According to TM, monoclinic CaMo2O5 (P2_1/m, no. 11) has a theoretical band gap of 0.0 eV.
According to r²SCAN+SOC, Ca2Y2AgAuTe6 (Amm2) has a theoretical band gap of 0.8 eV.
According to r²SCANh, monoclinic ordered CuGaS0.5Te1.5 (C2, no. 5) (+3.6% shear strain between [100] and [010]) has a theoretical band gap of 1.4 eV.
According to HISS, tetragonal ordered CdS0.25Se0.5Te0.25 (P4/mmm, no. 123) has a theoretical band gap of 0.0 eV.
At the DFT-PBEsol level, cubic tricopper silicide (Cu3Si) (Pm-3m, no. 221) (on the lattice of Ni3Si) shows a theoretical band gap of 0.0 eV.
According to DFT (LDA), tetragonal Au3SnSb2 (I4/mmm, no. 139) has a theoretical band gap of 0.0 eV.
According to rev-vdW-DF2, Si4C3Ge (Pmm2) (+2% biaxial strain in the (001) plane, other dimensions held) has a theoretical band gap of 0.0 eV.
According to hybrid DFT (HSE06), Ti6NbMoGe4 (C2/m) has a theoretical band gap of 0.0 eV.
According to DFT-PBEsol, tetragonal TaRu5Si4 (P4/mmm, no. 123) (+1.5% biaxial strain in the (110) plane) has a theoretical band gap of 0.0 eV.
According to HISS, monoclinic Pb2SnZnTe4 (Pm, no. 6) has a theoretical band gap of 1.4 eV.
At the HSE12 level, monoclinic Cr5Cu (P2/m, no. 10) shows a theoretical band gap of 0.0 eV.
According to hybrid DFT (HSE06), trigonal Al6AsSb5 (P3m1, no. 156) (on the lattice of Ga6AsSb5) has a theoretical band gap of 1.2 eV.
According to mBJ, orthorhombic Ag2GeTe2S (Cmc2_1, no. 36) (at 2 GPa) has a theoretical band gap of 0.5 eV.
According to optB88-vdW, triclinic In2AlGa3P6 (P1, no. 1) has a theoretical band gap of 1.4 eV.
According to HSE12, LaNiAl4Ge2 (R-3m) has a theoretical band gap of 0.0 eV.
According to hybrid DFT (HSE06), orthorhombic ordered Hg0.5Mg0.5Se (Pmc2_1, no. 26) (+3.6% biaxial strain in the (001) plane) has a theoretical band gap of 1.4 eV.
According to SOGGA, cubic Ba3MgO (Pm-3m, no. 221) (+1% biaxial strain in the (001) plane) has a theoretical band gap of 0.0 eV.
According to evGW@r²SCAN, orthorhombic strontium stannate (SrSnO3) (Cmcm, no. 63) has a theoretical band gap of 4.8 eV. Measurements on SrSnO3 (orthorhombic, Pnma) find an optical gap of 3.88 eV (powder, UV-Vis reflectance).
At the hybrid DFT (HSE06) level, SbAlO3 (R3m) shows a theoretical band gap of 4.3 eV.
At the r²SCAN+rVV10 level, TiNbAu (P4/nmm) (+1.6% uniaxial strain along [100]) shows a theoretical band gap of 0.0 eV.
According to r²SCAN+SOC, Nb6C2ON3 (Cm) (-2.4% biaxial strain in the (001) plane) has a theoretical band gap of 0.0 eV.
At the DFT (r2SCAN) level, CuTi2P3 (P-4m2) shows a theoretical band gap of 0.0 eV.
According to DD-r²SCANH, rhombohedral lanthanum sulfide (La2S3) (R-3c, no. 167) has a theoretical band gap of 4.1 eV. In experiments on La2S3 (phase not stated), the band gap is 2.7 eV.
According to hybrid DFT (HSE06), cubic Ba2ErPO6 (Fm-3m, no. 225) (remark: doubtful: the run may have ended in a false, metastable or unconverged electronic or spin state) has a theoretical band gap of 0.0 eV.
According to r²SCAN0, monoclinic ordered Ba0.25Sr0.5Ca0.25S (P2/m, no. 10) has a theoretical band gap of 4.2 eV.
At the HISS+SOC level, rhombohedral In7As2P5 (R3m, no. 160) shows a theoretical band gap of 1.2 eV.
According to revPBE0, monoclinic ordered In0.5Ga1.5Te5 (Cm, no. 8) has a theoretical band gap of 1.8 eV.
At the HSE12s level, AlVO4 (F-43m) (at 3 GPa) shows a theoretical band gap of 5.4 eV.
According to hybrid DFT (HSE06), cubic Cu3GeN (Pm-3m, no. 221) has a theoretical band gap of 0.0 eV.
According to r²SCAN+rVV10, Zn2NiSi (P63/mmc) has a theoretical band gap of 0.0 eV.
According to GLLB-SC, monoclinic Be3ZnSeTe3 (Pm, no. 6) (+2% biaxial strain in the (100) plane, other dimensions held) has a theoretical band gap of 2.5 eV.
At the mBEEF level, orthorhombic Rb2NbSeBr3F2 (Fmm2, no. 42) shows a theoretical band gap of 2.1 eV.